Calculated properties

HSE06 gives tetragonal Fe3Au2 (space group P4/mmm, #123) a cell volume per atom of 15.1 Å3/atom.
PBEsol predicts that tetragonal LiCo2SbSe4 (space group I-42m, #121) (-1% isotropic strain within the (001) plane) has a cell volume per atom of 21.6 Å3/atom.
r2SCAN+D3(BJ) gives monoclinic C28H32HgO9 (space group C2, #5) a cell volume per atom of 9.1 Å3/atom.
HSE12 predicts that hexagonal AlB2 (space group P6/mmm, #191) has a cell volume per atom of 8.4 Å3/atom.
PBEsol predicts that tetragonal TiMn2Fe5 (space group I4/mmm, #139) (5 GPa) (remark: doubtful) has a cell volume per atom of 10.7 Å3/atom.
PBEsol predicts that trigonal Sn3Ge2Si7 (space group P3m1, #156) (+2% isotropic strain within the (11-20) plane) has a cell volume per atom of 24.5 Å3/atom.
r2SCAN gives rhombohedral LiSmS2 (space group R-3m, #166) a cell volume per atom of 21.5 Å3/atom.
LDA predicts that monoclinic Cu2SnSeS2 (space group Cc, #9) has a cell volume per atom of 20.4 Å3/atom.